Calculations on PS3F [Pc] with r²SCAN+rVV10 yield a second-order elastic constant C44 of 3.7 GPa, a second-order elastic constant C55 of 5.8 GPa, a second-order elastic constant C66 of 2.1 GPa, a second-order elastic constant C15 of -5.6 GPa, a second-order elastic constant C25 of -2.8 GPa and a second-order elastic constant C35 of 3.3 GPa.

Calculations on Zr3Cu4Sn2 [P-62m] with DFT-r2SCAN yield a second-order elastic constant C11 of 190 GPa, a second-order elastic constant C12 of 88.3 GPa, a second-order elastic constant C13 of 95.2 GPa, a second-order elastic constant C33 of 197 GPa and a second-order elastic constant C44 of 87.6 GPa.

With DFT-r2SCAN, we obtain for Hf₃Se₄ [C2/m] a second-order elastic constant C11 of 156 GPa, a second-order elastic constant C12 of 76.2 GPa, a second-order elastic constant C13 of 48.8 GPa, a second-order elastic constant C22 of 148 GPa, a second-order elastic constant C23 of 40.3 GPa and a second-order elastic constant C33 of 144 GPa.

Calculations on InK₃P₂ [Ibam] with r²SCAN+rVV10 yield a second-order elastic constant C11 of 27.1 GPa, a second-order elastic constant C12 of 15.3 GPa, a second-order elastic constant C13 of 9.7 GPa, a second-order elastic constant C22 of 39.0 GPa, a second-order elastic constant C23 of 19.0 GPa and a second-order elastic constant C33 of 41.8 GPa.

With DFT-r2SCAN, we obtain for FePd₅ [Cmmm] a second-order elastic constant C11 of 234 GPa, a second-order elastic constant C12 of 164 GPa, a second-order elastic constant C13 of 159 GPa, a second-order elastic constant C22 of 242 GPa, a second-order elastic constant C23 of 154 GPa and a second-order elastic constant C33 of 236 GPa.

With r²SCAN+U, we obtain for NiO₂₄P₆W₃ [P1] a second-order elastic constant C44 of 50.8 GPa, a second-order elastic constant C55 of 53.8 GPa, a second-order elastic constant C66 of 50.2 GPa, a second-order elastic constant C14 of 18.2 GPa, a second-order elastic constant C15 of 1.1 GPa and a second-order elastic constant C16 of -0.3 GPa.

With DFT-r2SCAN, we obtain for NiSnTe [Pmn2₁] a second-order elastic constant C11 of 127 GPa, a second-order elastic constant C12 of 41.7 GPa, a second-order elastic constant C13 of 76.2 GPa, a second-order elastic constant C22 of 181 GPa, a second-order elastic constant C23 of 56.8 GPa and a second-order elastic constant C33 of 120 GPa.

Calculations on Al₃PtSc₃Si₂ [P-62m] with DFT-r2SCAN yield a second-order elastic constant C11 of 204 GPa, a second-order elastic constant C12 of 68.6 GPa, a second-order elastic constant C13 of 77.3 GPa, a second-order elastic constant C33 of 222 GPa and a second-order elastic constant C44 of 103 GPa.

Calculations on Sc2Ti2BiSb [I4mm] with DFT-r2SCAN yield a second-order elastic constant C11 of 108 GPa, a second-order elastic constant C12 of 50.6 GPa, a second-order elastic constant C13 of 63.0 GPa, a second-order elastic constant C33 of 161 GPa, a second-order elastic constant C44 of 43.1 GPa and a second-order elastic constant C66 of 83.2 GPa.

With DFT-r2SCAN, we obtain for AsCr₂N [Pmmn] a second-order elastic constant C11 of 236 GPa, a second-order elastic constant C12 of 104 GPa, a second-order elastic constant C13 of 81.2 GPa, a second-order elastic constant C22 of 307 GPa, a second-order elastic constant C23 of 106 GPa and a second-order elastic constant C33 of 258 GPa.

With r²SCAN+rVV10, we obtain for C₇H₁₁NO₅ [P-1] a second-order elastic constant C44 of 10.8 GPa, a second-order elastic constant C55 of 3.6 GPa, a second-order elastic constant C66 of 5.7 GPa, a second-order elastic constant C14 of -4.7 GPa, a second-order elastic constant C15 of -1.7 GPa and a second-order elastic constant C16 of -3.5 GPa.

Calculations on MnC4H4O4·4H2O [P-1] with r²SCAN+U+rVV10 yield a second-order elastic constant C45 of 13.8 GPa, a second-order elastic constant C46 of -1.2 GPa and a second-order elastic constant C56 of -0.9 GPa.

With DFT-r2SCAN, we obtain for Hf₆PdSn₂ [P-62m] a second-order elastic constant C11 of 213 GPa, a second-order elastic constant C12 of 86.2 GPa, a second-order elastic constant C13 of 105 GPa, a second-order elastic constant C33 of 158 GPa and a second-order elastic constant C44 of 86.5 GPa.

Calculations on TiV2O6 [C2/m] with r²SCAN+U yield a second-order elastic constant C44 of 64.0 GPa, a second-order elastic constant C55 of 32.4 GPa, a second-order elastic constant C66 of 20.1 GPa, a second-order elastic constant C15 of -14.8 GPa, a second-order elastic constant C25 of 27.8 GPa and a second-order elastic constant C35 of 23.8 GPa.

Calculations on AuAsSe4 [P-1] with r²SCAN+rVV10 yield a second-order elastic constant C11 of 34.5 GPa, a second-order elastic constant C12 of 14.7 GPa, a second-order elastic constant C13 of 18.2 GPa, a second-order elastic constant C22 of 27.0 GPa, a second-order elastic constant C23 of 15.8 GPa and a second-order elastic constant C33 of 28.2 GPa.

Calculations on Fe2O(SO4)2·7H2O [P-1] with r²SCAN+U+rVV10 yield a second-order elastic constant C11 of 64.3 GPa, a second-order elastic constant C12 of 17.4 GPa, a second-order elastic constant C13 of 17.4 GPa, a second-order elastic constant C22 of 39.9 GPa, a second-order elastic constant C23 of 11.5 GPa and a second-order elastic constant C33 of 57.4 GPa.

With DFT-r2SCAN, we obtain for Na3Sr2SbO6 [C2/m] a second-order elastic constant C44 of 22.6 GPa, a second-order elastic constant C55 of 33.4 GPa, a second-order elastic constant C66 of 48.1 GPa, a second-order elastic constant C15 of 5.4 GPa, a second-order elastic constant C25 of -14.5 GPa and a second-order elastic constant C35 of -10.6 GPa.

With DFT-r2SCAN, we obtain for Ho2Mo2C3 [C2/m] a second-order elastic constant C11 of 327 GPa, a second-order elastic constant C12 of 111 GPa, a second-order elastic constant C13 of 112 GPa, a second-order elastic constant C22 of 296 GPa, a second-order elastic constant C23 of 93.5 GPa and a second-order elastic constant C33 of 286 GPa.

Calculations on CrPd₂Se₆ [C2/m] with r²SCAN+rVV10 (remark: elastically unstable) yield a second-order elastic constant C46 of 2.1 GPa.

With DFT-r2SCAN, we obtain for Sc8Ag2Zn [C2/m] a second-order elastic constant C11 of 118 GPa, a second-order elastic constant C12 of 40.3 GPa, a second-order elastic constant C13 of 48.6 GPa, a second-order elastic constant C22 of 131 GPa, a second-order elastic constant C23 of 44.5 GPa and a second-order elastic constant C33 of 117 GPa.

Calculations on MnPd₅Sn [P4/mmm] with DFT-r2SCAN yield a second-order elastic constant C11 of 181 GPa, a second-order elastic constant C12 of 112 GPa, a second-order elastic constant C13 of 134 GPa, a second-order elastic constant C33 of 178 GPa, a second-order elastic constant C44 of 73.6 GPa and a second-order elastic constant C66 of 70.1 GPa.

With DFT-r2SCAN, we obtain for Al₄O₈Si [C2/m] a second-order elastic constant C46 of 0.8 GPa.

With DFT-r2SCAN, we obtain for AlTi₂W [Fm-3m] a second-order elastic constant C11 of 235 GPa, a second-order elastic constant C12 of 132 GPa and a second-order elastic constant C44 of 70.0 GPa.

With DFT-r2SCAN, we obtain for Sc3Pd7 [C2/m] a second-order elastic constant C46 of -0.5 GPa.